Relaxed structures from a DFT study of a neutral Bi atom on Si's site in clean Si(001)-2×1, strained by +3.0% in its plane

They can include metastable forms and reference structures, such as a clean host or a free molecule. Learned potentials proposed many of the starting structures, and made any amorphous part.

A slab (BiH32Si223, net moment 1 μB), relaxed in r2SCAN+rVV10 with the first 64 atoms held:
256
Lattice="15.836 0 0 0 15.836 0 0 0 30" pbc="T T F"
H 1.154 1.98 6
H 2.805 1.98 6
H 5.113 1.98 6
H 6.764 1.98 6
H 9.072 1.98 6
H 10.723 1.98 6
H 13.031 1.98 6
H 14.682 1.98 6
H 1.154 5.939 6
H 2.805 5.939 6
H 5.113 5.939 6
H 6.764 5.939 6
H 9.072 5.939 6
H 10.723 5.939 6
H 13.031 5.939 6
H 14.682 5.939 6
H 1.154 9.898 6
H 2.805 9.898 6
H 5.113 9.898 6
H 6.764 9.898 6
H 9.072 9.898 6
H 10.723 9.898 6
H 13.031 9.898 6
H 14.682 9.898 6
H 1.154 13.857 6
H 2.805 13.857 6
H 5.113 13.857 6
H 6.764 13.857 6
H 9.072 13.857 6
H 10.723 13.857 6
H 13.031 13.857 6
H 14.682 13.857 6
Si 0 1.98 6.942
Si 3.959 1.98 6.942
Si 7.918 1.98 6.942
Si 11.877 1.98 6.942
Si 0 5.939 6.942
Si 3.959 5.939 6.942
Si 7.918 5.939 6.942
Si 11.877 5.939 6.942
Si 0 9.898 6.942
Si 3.959 9.898 6.942
Si 7.918 9.898 6.942
Si 11.877 9.898 6.942
Si 0 13.857 6.942
Si 3.959 13.857 6.942
Si 7.918 13.857 6.942
Si 11.877 13.857 6.942
Si 0 0 8.273
Si 3.959 0 8.273
Si 7.918 0 8.273
Si 11.877 0 8.273
Si 0 3.959 8.273
Si 3.959 3.959 8.273
Si 7.918 3.959 8.273
Si 11.877 3.959 8.273
Si 0 7.918 8.273
Si 3.959 7.918 8.273
Si 7.918 7.918 8.273
Si 11.877 7.918 8.273
Si 0 11.877 8.273
Si 3.959 11.877 8.273
Si 7.918 11.877 8.273
Si 11.877 11.877 8.273
Si 1.979 0 9.6
Si 5.937 0 9.606
Si 9.898 0 9.599
Si 13.857 0 9.608
Si 5.931 3.938 9.594
Si 9.906 3.938 9.587
Si 1.98 3.956 9.601
Si 13.857 3.957 9.609
Si 1.979 7.918 9.603
Si 5.942 7.918 9.605
Si 9.894 7.918 9.598
Si 13.856 7.918 9.611
Si 1.98 11.88 9.601
Si 5.93 11.898 9.594
Si 9.906 11.898 9.587
Si 13.857 11.879 9.609
Si 1.978 1.978 10.929
Si 5.935 1.972 10.948
Si 9.901 1.972 10.935
Si 13.859 1.978 10.943
Si 1.975 5.936 10.927
Si 5.903 5.917 10.911
Si 9.932 5.917 10.898
Si 13.86 5.937 10.942
Si 1.975 9.9 10.927
Si 5.903 9.919 10.911
Si 9.932 9.919 10.898
Si 13.86 9.899 10.942
Si 1.978 13.859 10.929
Si 5.935 13.864 10.947
Si 9.901 13.864 10.934
Si 13.859 13.859 10.943
Si 7.925 5.73 12.134
Si 7.925 10.106 12.134
Si 7.926 1.95 12.268
Si 0.009 1.978 12.269
Si 3.946 1.974 12.269
Si 11.874 1.974 12.27
Si 0.008 5.935 12.272
Si 3.94 5.927 12.275
Si 11.878 5.927 12.277
Si 0.008 9.9 12.272
Si 3.94 9.909 12.275
Si 11.878 9.909 12.277
Si 0.008 13.858 12.269
Si 3.946 13.862 12.269
Si 7.926 13.886 12.268
Si 11.873 13.863 12.27
Si 0.015 0 13.602
Si 3.948 0 13.607
Si 7.932 0 13.616
Si 11.873 0 13.608
Si 3.936 3.95 13.604
Si 7.927 3.897 13.623
Si 11.873 3.949 13.605
Si 0.009 3.955 13.602
Si 0.015 7.918 13.597
Si 3.885 7.918 13.592
Bi 7.935 7.918 13.625
Si 11.932 7.918 13.594
Si 0.009 11.88 13.602
Si 3.936 11.887 13.604
Si 7.927 11.938 13.623
Si 11.873 11.888 13.605
Si 5.938 0 14.914
Si 13.865 0 14.912
Si 5.921 3.95 14.911
Si 13.859 3.954 14.914
Si 13.892 7.918 14.921
Si 5.921 11.886 14.91
Si 13.858 11.882 14.913
Si 1.98 0 14.963
Si 9.907 0 14.966
Si 1.972 3.955 14.965
Si 9.909 3.95 14.964
Si 1.952 7.918 14.973
Si 1.972 11.881 14.965
Si 9.909 11.886 14.964
Si 5.718 7.918 15.069
Si 10.126 7.918 15.124
Si 5.937 1.976 16.239
Si 13.861 1.976 16.235
Si 13.861 5.932 16.233
Si 13.861 9.904 16.232
Si 5.937 13.86 16.239
Si 13.861 13.86 16.235
Si 1.979 1.977 16.308
Si 9.902 1.975 16.315
Si 1.973 5.932 16.309
Si 5.913 5.898 16.279
Si 1.973 9.904 16.309
Si 5.914 9.938 16.278
Si 1.979 13.859 16.308
Si 9.902 13.861 16.315
Si 9.924 5.899 16.355
Si 9.924 9.937 16.354
Si 3.995 1.977 17.605
Si 7.879 1.981 17.602
Si 11.925 1.977 17.606
Si 15.799 1.979 17.605
Si 3.971 5.921 17.633
Si 7.879 5.941 17.612
Si 11.944 5.925 17.631
Si 15.794 5.933 17.604
Si 3.972 9.914 17.632
Si 7.879 9.896 17.612
Si 11.944 9.91 17.631
Si 15.794 9.903 17.603
Si 3.995 13.859 17.604
Si 7.879 13.856 17.602
Si 11.925 13.859 17.606
Si 15.799 13.857 17.605
Si 3.995 0 18.935
Si 7.852 0 18.931
Si 11.911 0 18.936
Si 15.773 0 18.935
Si 11.955 3.947 18.947
Si 7.891 3.957 18.935
Si 15.802 3.957 18.938
Si 3.988 7.918 18.942
Si 7.852 7.919 18.938
Si 11.912 7.918 18.944
Si 15.756 7.919 18.924
Si 7.891 11.88 18.935
Si 11.955 11.888 18.947
Si 15.802 11.879 18.937
Si 4.019 3.943 18.953
Si 4.02 11.892 18.952
Si 9.874 0 20.148
Si 1.941 7.92 20.135
Si 1.962 -0.001 20.151
Si 1.994 3.961 20.163
Si 9.926 3.959 20.151
Si 9.875 7.918 20.153
Si 1.995 11.874 20.161
Si 9.926 11.877 20.152
Si 5.919 -0.001 20.379
Si 13.839 0 20.377
Si 5.966 3.962 20.379
Si 13.884 3.963 20.386
Si 5.916 7.919 20.378
Si 13.835 7.918 20.385
Si 5.966 11.874 20.378
Si 13.884 11.873 20.385
Si 1.993 1.972 21.448
Si 9.899 1.979 21.432
Si 1.971 5.948 21.431
Si 9.9 5.938 21.435
Si 1.973 9.89 21.433
Si 9.9 9.898 21.435
Si 1.995 13.862 21.444
Si 9.899 13.858 21.432
Si 13.832 1.981 21.748
Si 13.832 13.854 21.748
Si 5.961 1.985 21.751
Si 5.953 5.941 21.753
Si 13.852 5.943 21.765
Si 5.952 9.896 21.754
Si 13.852 9.894 21.765
Si 5.959 13.85 21.752
Si 8.057 1.89 22.949
Si 0.102 1.963 22.922
Si 3.855 2.074 22.936
Si 3.839 5.869 22.931
Si 8.054 6.031 22.95
Si 3.84 9.973 22.936
Si 3.853 13.757 22.935
Si 0.105 13.869 22.92
Si 8.056 13.945 22.948
Si 11.738 2.075 22.952
Si 11.745 5.85 22.951
Si 0.124 6.059 22.957
Si 0.124 9.779 22.959
Si 8.053 9.804 22.95
Si 11.745 9.987 22.951
Si 11.739 13.762 22.952
Si 10.876 0 23.633
Si 1.024 4.005 23.635
Si 8.924 3.961 23.633
Si 2.941 7.922 23.645
Si 10.873 7.918 23.636
Si 1.032 11.829 23.636
Si 8.925 11.874 23.633
Si 3.154 15.834 23.771
Si 0.866 15.834 23.972
Si 3.245 3.974 24.25
Si 8.648 -0.001 24.302
Si 11.152 3.963 24.311
Si 0.717 7.919 24.343
Si 8.645 7.918 24.31
Si 3.253 11.863 24.269
Si 11.152 11.873 24.31
